compound & case & method & result \\
\hline
the first transition state in the aqueous cleavage of the Ge-Si bond of Ge(SiH3)(OH)2-SiH3 (a cluster model of SiGe) by HF & 6 further explicit waters, etchant at 1 mol/L, associative path; at this point: Ge-F forms & B3LYP-D4/C-PCM & internuclear distance of the scissile Ge–Si bond to the leaving group 2.393 Å; abs(ν_imag) 54 1/cm; bond-forming Ge–F distance 2.643 Å; angle between the forming bond and the leaving-group bond 76 ° \\
the intermediate in the aqueous cleavage of the Ge-Si bond of Ge(SiH3)3-SiH3 (a cluster model of SiGe) by OH⁻ with N(CH3)4⁺ & 3 further explicit waters, etchant at 1 mol/L, its parts already together, direct path with no adduct; at this point: with the bond broken and a new group on the center & B3LYP-D4/C-PCM & internuclear distance of the scissile Ge–Si bond to the leaving group 4.044 Å; Ge-O bond length (entering group) 1.856 Å; angle between the newly formed bond and the leaving-group bond 53 ° \\
intermediate minimum along the reaction coordinate for Ge–Si scission by HF in the water-solvated SiGe model cluster GeH2(SiH3)-SiH3 & 1 further explicit water, etchant at 1 mol/L, direct path with no adduct; at this point: with the bond broken and a new group on the center & B3LYP-D4/C-PCM & internuclear distance of the scissile Ge–Si bond to the leaving group 4.345 Å; Ge-F bond length (entering group) 1.857 Å; angle between the newly formed bond and the leaving-group bond 75 ° \\